Compound	System	Functional	Remark	Forward barrier Ea,fwd, referenced to the adsorbed reactant [eV]
Al(N(CH3)3)* → Al* + N(CH3)3* on the Mo(110) surface	-	r²SCAN+rVV10//rev-vdW-DF2	the same calculation in rev-vdW-DF2 missed its lab check	1.09
reaction Ru(C6H6)(chd)* → Ru(cyclo[CH2CHCHCHCHCH])(C6H6)* + H* on Ru(0001) precovered with 7.5 NH per nm²	1.59 nm² cell, chd: 1,3-cyclohexadiene	optB88-vdW//rev-vdW-DF2	the same calculation in rev-vdW-DF2 missed its lab check on clean surfaces' barriers	1.03
Ir(111): cyclo[C(CHCH2)CHCHCHCH]* → cyclo[C(CHCH)CHCHCHCH]* + H*	-	RPBE//rev-vdW-DF2	-	0.77
the reaction BF* → B* + F* on Rh(111)	-	RPBE//rev-vdW-DF2	-	2.69